Simulation summary

[revTPSS] Sn2PtS2Se4 in P3m1, neutral S-on-Se antisite (site 3 of 4), 63-atom cell, from the pure elements (remark: doubtful: it includes the strain energy of another functional's geometry): formation enthalpy = 0.09 eV
[r²SCAN] YFeB in P4/nmm, neutral Y vacancy, 24-atom cell, from the pure elements (remark: doubtful: it includes the strain energy of another functional's geometry): formation enthalpy = 3.34 eV
[rVV10] ZrReSe4 in P-1, neutral Se interstitial, 36-atom cell, from the pure elements: formation enthalpy = 1.63 eV
[PBEsol] VHf2NbO8 in Cmm2, neutral O monovacancy (site 4 of 4), 24-atom cell, from the pure elements: formation enthalpy = 5.94 eV
[r²SCAN] MgIrZn in C2/m, neutral Mg-on-Zn antisite, 36-atom cell, from the pure elements: formation enthalpy = 0.47 eV
[HSE06] Ta2Ti3C5 in R-3m, neutral C monovacancy (next to 6 Ti), 40-atom cell, from the pure elements (remark: doubtful: it includes the strain energy of another functional's geometry): formation enthalpy = 0.98 eV
[PBEsol] ordered LaPd2In0.5Al1.5 in C222, neutral In on the La site, 30-atom cell, from the pure elements: formation enthalpy = 2.25 eV
[SevenNet-l3i5 (machine-learned potential)] SnSi2Ge3 in P-4m2, neutral Ge monovacancy (site 4 of 4), 24-atom cell, from the pure elements: formation enthalpy = 0.75 eV
[SevenNet-l3i5 (machine-learned potential)] RuTlOCl4, neutral Cl monovacancy in a sheet, 28-atom cell, from the pure elements: formation enthalpy = 0.45 eV
[HSE06] TiAl3N4 in I4/mmm, neutral Al monovacancy (site 1 of 2), 40-atom cell, from the pure elements (remark: doubtful: it includes the strain energy of another functional's geometry): formation enthalpy = 0.07 eV
[r²SCAN+rVV10] Hf3ZrS4Se4 in P2/m, neutral Hf vacancy (site 2 of 3), 24-atom cell, from the pure elements (remark: doubtful: it includes the strain energy of another functional's geometry): formation enthalpy = 7.29 eV
[r²SCAN] ScHfRhZn in F-43m, neutral Hf-on-Zn antisite, 32-atom cell, from the pure elements: formation enthalpy = 1.89 eV